DFT results

## otherwise H-covered diamond(001)-2×1, reaction Cl* + H* → HCl(g) (recombinative desorption) at the two atoms of one dimer (C-Cl and C-H), A = 1.01 nm² per surface cell
rev-vdW-DF2//r2SCAN+rVV10 results
remark: r2SCAN+rVV10 missed its lab check on barriers; the products lie above the transition state; the saddle covers only part of the step
activation barrier: 2.54 eV
overall barrier (largest rise from any state to a later one, desorption included): 3.03 eV

## amorphous phase of In-Ga-Zn-O with 4:2:3 cation stoichiometry, O atom (bonded to 2 In and 1 Ga at 1.84 to 2.20 Å), melt-quench model no. 1, without defects
r2SCAN with semicore states results
remark: such values missed their lab check; a learned potential made the glass
quadrupole coupling C_Q of ¹⁷O: 5.43 MHz

## bond-breaking step C2H2* → CHC* + H* on oxygen-precovered molybdenum (110), 10.7 O nm⁻², in-plane cell area 1.12 nm²
RPBE//rev-vdW-DF2 results
remark: the layer has a lower arrangement that the search missed; the layer rearranges into a higher form than its reference, and a lower one may exist
activation barrier from the adsorbed reactant: 1.62 eV
energy of the transition state less that on the clean surface, both relative to the gas: 1.27 eV

## a-InGaZnO4 obtained at a quenching rate of 270 K ps⁻¹, In atom (neighbours O at 2.02, 2.06, 2.09 and 2.10 Å; nearest metal In at 3.08 Å; 2.66 Å from the defect) at an O vacancy (charge +1; the missing O was bonded to 1 In and 2 Zn; nearest metals Zn at 1.9 Å, Zn at 2.0 Å, In at 2.7 Å, Ga at 3.6 Å and Zn at 3.6 Å)
HSE06 on r2SCAN geometries results
remark: a learned potential made the glass; this form is never the stable one in HSE06
net s spin on the atom (in its PAW sphere): 0.002 electrons
net p spin on the atom (in its PAW sphere): 0.001 electrons
net d spin on the atom (in its PAW sphere): 0.001 electrons

## gaseous GaMe2(O2CH), name: (formato)dimethylgallium
ωB97M-V without VV10//ωB97X-D3(BJ) results
dipole moment: 0.30 D

## amorphous phase of In-Ga-Zn-O with 4:1:1 cation stoichiometry, O atom (bonded to 2 In and 2 Zn; 2.63 Å from the defect) at an O vacancy holding two H (charge 0; as two H on metals; the missing O was bonded to 2 In, 1 Ga and 1 Zn; nearest metals Ga at 2.0 Å, In at 2.4 Å, Zn at 2.4 Å, In at 2.5 Å and In at 3.2 Å)
LAK on r2SCAN geometries results
remark: such values missed their lab check; a learned potential made the glass
quadrupole coupling C_Q of ¹⁷O: 2.87 MHz

## gaseous PbI2, name: lead diiodide
B2GP-PLYP-D3(BJ)//ωB97X-D3(BJ) results
remark: not checked against measurements; probably a little low, as the bonds to iodine come out too short
vertical electron affinity: 1.62 eV
anion vertical detachment energy: 1.92 eV

## monoclinic ZrHfO4 [Pc, monoclinic], nearest-neighbor F_O–Al_Zr pair, polar orthorhombic phase, Hf and Zr in alternate (001) planes, charge 0, on the O site with 2 Zr at 2.04 to 2.16 Å and 1 Hf at 2.13 Å, atom: Hf with 6 O at 2.01 to 2.19 Å and 1 F at 2.39 Å, 2.4 Å from the defect
PBEsol ΔSCF on r2SCAN geometries results
remark: such values missed their lab check, which had only other elements; the frozen core may make Hf's shifts 10 to 20% too large
core-level Hf 4f binding-energy shift (relative to the perfect crystal): 0.23 eV

## the gas-phase oxidative addition Ir(acac)(CO) + N2H4 → Ir(acac)(NH2)2(CO), acac: acetylacetonate
transition-state theory with Eckart tunneling on ωB97M-V//ωB97X-D3(BJ) results
remark: this method missed its lab check on rates; spin-contaminated; may be far slower at low pressure
log10 of the reaction probability per collision (100 °C, high-pressure limit): -6.9
log10 of the reaction probability per collision (200 °C, high-pressure limit): -6.6
log10 of the reaction probability per collision (300 °C, high-pressure limit): -6.3
log10 of the reaction probability per collision (400 °C, high-pressure limit): -6.1

## grain-boundary Ti in fcc Cu (Σ13 symmetric tilt, plane (510), axis [001]), 1.02 at/nm² of solute
RPBE results
remark: the same calculation in r2SCAN missed its lab check
segregation energy from its most stable site in bulk Cu (negative if bound) (most stable site): -0.65 eV

## hydroxylated (0001) surface of α-Al2O3 with a bridging OH density of 15.3 nm⁻², Si atom (in H2ISi; bonded to 2 H and I, and to O of the surface) of the adsorbed product of the step O-H* + SiH2I2 → O-SiH2I* + HI, 0.73 nm⁻² coverage
r2SCAN on r2SCAN+rVV10 geometries results
remark: the product may have lower forms
Bader charge of Si (ground state): 2.71 e
Bader charge of Si (with the core hole, counting its charge): 1.98 e
adsorbate's gain of Bader electrons with the core hole (which overstates the charge transfer): 0.34

## amorphous InGa3Zn2O8 with an amorphous HfO2 overlayer, Hf atom (bonded to 6 O at 2.01 to 2.50 Å; 5.6 Å into the amorphous HfO2 from the interface) in a stack
HSE06 ΔSCF results
remark: atoms' shifts narrowly missed their lab check; one small model of the interface; the frozen core made Hf's shifts 21% too large in test molecules
core-level Hf 4f binding-energy shift (relative to the mean line inside the amorphous HfO2): -0.07 eV

## Ta2N [P-3m1], randomly placed Al atoms on Ta sites, 6.1 per 100 lattice sites, or 9% of the Ta sites, atoms at rest, averaged over directions
LDA + Kubo-Greenwood on PBEsol geometries results
remark: not checked against measurements
residual resistivity: 50.1 μΩ cm
residual resistivity per defect concentration: 8.3 μΩ cm per % of sites

## tetragonal Al3Ti [I4/mmm, tetragonal], vacancy-mediated Si diffusion, replacing aluminum, with an aluminum-site vacancy as its partner
optB86b-vdW on r2SCAN geometries results
remark: the same calculation in r2SCAN missed its lab check; an upper bound
activation energy of diffusion at a fixed vacancy concentration: 0.77 eV

## 4H-SiC [P63mc, hexagonal], point defect Cd_Si, at the h site of Si, total magnetic moment 1 μ_B for q = -1 and 0 μ_B for q = -2
r²SCAN results
remark: from an extrapolated curve; such barriers missed their lab check, and real ones can be far lower
classical capture barrier from the configuration-coordinate curves (hole capture at charge -2): 1.41 eV

## antipolar orthorhombic (Pbca) ZrO2 with Ba on 3.12% of the cation sites and compensating vacancies on 1.56% of the O sites, stress-free, one quasi-random Zr31BaO63 cell
r2SCAN+rVV10 results
volume per cation site: 34.02 Å³

## isolated neutral B–F atom pair, ΔE = E_pair − ΣE_atom, lowest electronic state identified
scalar-relativistic ωB97M-V results
remark: not checked against measurements
interaction energy (0.05 Å apart): 9367.5 eV
interaction energy (0.07 Å apart): 6008.7 eV
interaction energy (0.1 Å apart): 3615.6 eV
interaction energy (0.125 Å apart): 2553.9 eV
interaction energy (0.15 Å apart): 1878.2 eV
interaction energy (0.2 Å apart): 1102.4 eV

## uncovered W(110) vs. NH2/NH-terminated amorphous Si3N4 (4.3 and 4.3 per nm² respectively), initial uptake of MoCl5 after the inhibitor N,N-dimethylaniline (100 Pa; a layer with a one-molecule gap in each cell wherever it stays), under 10 Pa of precursor
transition-state theory on r2SCAN+rVV10 (no better than guessing on published processes) results
remark: this method missed its lab check on sticking probabilities; first steps on ideal surfaces, not a film's selectivity; one patch of a glass that a learned potential made; the slab has a lower form; this approach missed its lab check on selectivity; uptake on Si3N4 may be too high; uptake on W(110) may be too high
log10 of the uptake rate on W(110) over that on Si3N4 (250 °C): 0.0
log10 of the uptake rate on W(110) over that on Si3N4 (400 °C): 0.1
log10 of the uptake rate on W(110) over that on Si3N4 (550 °C): 0.5

## gas-phase dissociation ScCl3(SMe2)⁺ → ScCl2(SMe2)⁺ + Cl
ωB97M-V//ωB97X-D3(BJ) results
remark: not checked against measurements
dissociation energy at 0 K: 1.80 eV

## freestanding HfO2 membrane with (101) faces and 6 cation layers, derived from the tetragonal P42/nmc polymorph, hkl for a 3.6 × 3.6 × 5.2 Å cell, bare, 2 × (Hf → Nd) and 1 V_O per 45 Å² cell, dopants mid-slab
r2SCAN+rVV10 results
remark: not checked against measurements; includes the doped film's leaving its phase
mean effective coordination number of Nd: 7.65
mean bond length of Nd: 2.413 Å
mean Bader charge of Nd: 2.18 e
shortest distance from Nd to Nd: 3.65 Å
shortest distance from Nd to O vacancy: 4.02 Å
mean change in the bond vectors far from the dopants: 0.51 Å

## bare ruthenium(0001), reaction [C2H2N3]H* + HfCl4 → [C2H2N3]HfCl3* + HCl at a full inhibitor layer of 1,2,4-triazole (bound by triazole → C2H3N3*; 3.8 per nm²), at a gas pressure of 10 Pa, in a 1.57 nm² simulation cell
transition-state theory on r2SCAN+rVV10 results
remark: not checked against measurements; from a constrained structure, not a true saddle; the true top may be higher; with estimated vibrations
Arrhenius activation energy of the reaction from the adsorbed state (250 °C): 1.71 eV
log10 of the prefactor of the reaction from the adsorbed state in s⁻¹ (250 °C): 13.1
log10 of the rate constant of the reaction from the adsorbed state in s⁻¹ (250 °C): -3.3
log10 of the reaction probability per collision (250 °C): 0.0

## Si-O bond breaking by H2F3⁻(aq) in SiO2 modeled as a Si(OH)3-OSi(OH)3 cluster, 1 M etchant, 3 more waters treated explicitly, associative channel
PBE0-D3(BJ)/SMD//B3LYP-D4 results
remark: this method missed its lab check; the change with temperature is unreliable
log10 of the Eyring rate per bond in s⁻¹ (80 °C, 1 mol/L of etchant): 6.0

## Ge(100)-(2×1), with one H on each dimer atom, etch step (*Ge)GeF3 + HF(g) → *GeH + GeF4(g) (HF breaking the last Ge-Ge back bond; once the site has reacted with 2 HF), 1.28 nm² cell
HSE06-D3(BJ)//r2SCAN+rVV10 with a ωB97M-V cluster correction results
remark: r2SCAN+rVV10 missed its lab check on barriers; a lower path may exist
activation barrier (from the adsorbed state): 2.38 eV
transition-state energy (relative to the separated reactants): 2.02 eV

## HF + W(O)2(OH)(OW(O)2(OH)) → W(O)2F(OH) + W(O)2(OH)2 (in water), undissociated solutes at 1 mol L⁻¹ in pure water, no explicit solvent molecules
ωB97M-V/SMD//B3LYP-D4 results
remark: checked against only a few measurements; the continuum hydrates HF too weakly
Gibbs energy of reaction at 25 °C: -12.1 kJ/mol
electronic energy of reaction: -3.3 kJ/mol